Calculated properties

Task: estimate the r2SCAN meta-GGA result for Hf4TaC5 (space group R-3m, No. 166).
Answer: ΔH_f -1.0 eV atom⁻¹

Q: What does r2SCAN meta-GGA give for thallous perrhenate (space group I4_1/amd, No. 141)?
A: The ΔH_f is -1.6 eV atom⁻¹.

Task: estimate the r2SCAN meta-GGA result for Zr6Pd16Ga7 (space group Fm-3m).
Answer: ΔH_f -0.8 eV atom⁻¹

Task: estimate the r2SCAN meta-GGA result for LaNiGe2 (space group Cmcm).
Answer: ΔH_f -0.8 eV atom⁻¹

Q: What does r2SCAN meta-GGA give for zinc-blende GeC (space group F-43m)?
A: The ΔH_f is 0.4 eV atom⁻¹.

Q: What does r2SCAN meta-GGA give for Y3Hf2N5 (space group C2/m, No. 12)?
A: The ΔH_f is -2.0 eV atom⁻¹.

Q: What does r2SCAN meta-GGA give for Pd3B (space group C2/m, No. 12)?
A: The ΔH_f is -0.2 eV atom⁻¹.

Q: What does r2SCAN+rVV10 give for Li2Sn3O7 (space group P-1)?
A: The ΔH_f is -1.9 eV atom⁻¹.